DFT results

## Lu2LaYB16 [Pm, no. 6]
PBEsol results
mean distance from La to its 18 nearest neighbours: 2.831 Å
mean distance from Y to its 18 nearest neighbours: 2.810 Å